amorphous indium-gallium oxide (1:2 In:Ga), O atom (bonded to 2 In and 2 Ga at 1.93 to 2.25 Å), non-defective cell, melt-quench realization 6 | HSE06 on r2SCAN geometries (remark: such values missed their lab check; a learned potential made the glass) | NQCC C_Q for ¹⁷O: 3.13 MHz
Sb diffusion along the (11-21)[1-100] symmetric tilt grain boundary in hcp Ru | r2SCAN meta-GGA (remark: this method missed its lab check) | activation energy for diffusion along [1-100] (including any defect formation energy): 3.13 eV | activation energy for diffusion along [11-2-6] (including any defect formation energy): 3.13 eV | activation energy difference relative to bulk diffusion, along the easiest direction: -1.61 eV | Q_gb,min − Q_bulk + E_seg: -2.18 eV
SiO2(101) surface (α-cristobalite) bearing 4.9 OH/nm² as single silanols, reaction O-Sb(OEt)2* + O → O-Sb(OEt)(OCHMe)* + OH (hydrogen abstraction by a radical; following O-H* + Sb(OEt)3 → O-Sb(OEt)2* + EtOH; the grafted Sb is bonded to one O of the surface), 1.63 nm² surface cell | ωB97M-V//r2SCAN+rVV10 (remark: not checked against measurements) | reaction energy from separated reactants to separated products: -0.25 eV
half-reaction [Sn(C6H4O2)(OH)3(H2O)]⁻(aq) + 2 H⁺(aq) + 2 e⁻ → [Sn(C6H4O2)(OH)]⁻(aq) + 3 H2O, ligand, in any protonation state: catecholate | PBE0-D3(BJ)/SMD//B3LYP-D4 with 12 explicit outer waters (remark: the method's mean absolute error on like measurements is 0.19 V) | standard reduction potential E° versus the standard hydrogen electrode: 0.15 V
the reaction MoBr4* + Si* → MoBr3* + SiBr* on Si-terminated Mo3Si(110) precovered with 17.7 Si per nm², 1.35 nm² cell | optB88-vdW//rev-vdW-DF2 (remark: the same calculation in rev-vdW-DF2 missed its lab check on clean surfaces' barriers; the surface itself rearranges; the barrier may be too high, as the path starts above the reactants' lowest state; the search may have missed a lower arrangement of the layer; a lower path, on which other bonds change too, may exist; the barrier may be too low, as DFT didn't follow the whole path; DFT didn't follow the whole path) | barrier height from the separately adsorbed reactants: 1.10 eV
Mo(CH2CHCHCH2)(CH2CHCCH2)* dissociation into Mo(CH2CHCHCH2)* and CH2CHCCH2* on Mo(110) | optB88-vdW//rev-vdW-DF2 (remark: the same calculation in rev-vdW-DF2 missed its lab check) | activation energy from the adsorbed reactant: 0.63 eV
m-zirconium(IV) oxide, aluminum-chlorine pair (Al_Zr–Cl_O), charge -1, spin 1/2, on the O site with 3 Zr at a mean 2.09 Å, about C1 symmetry, nucleus: Zr with 6 O at 2.11 to 2.29 Å and 1 Cl at 2.52 Å, with the most spin | HSE06 hybrid DFT (remark: hardly checked against measurements for such a metal; much of the isotropic part may be the PAW potential's error; the isotropic part is numerically unsure by about 3 MHz; the orbital term is left out, and may be large; the isotropic part lacks core polarization) | isotropic component of the ⁹¹Zr hyperfine tensor: 57.5 MHz
hydroxylated monoclinic HfO2 (-111) facet with 2.3 terminal OH and 2.3 μ-OH groups per nm², Sn atom (in C6H18N3Sn; bonded to 3 N, and to 2 O of the surface) of the adsorbed product of the step O-H* + Sn(NMe2)4 → O-Sn(NMe2)3* + HNMe2, coverage 0.76 × 10¹⁴ cm⁻² | HSE06 ΔSCF on r2SCAN+rVV10 geometries (remark: its lab check passed, but had no case like this; its calibration, in a metal, may not carry over; the product may have lower forms) | E_B(Sn 3d5/2) (adsorbate-free surface E_vac = 0, calibrated to one experimental line): 491.50 eV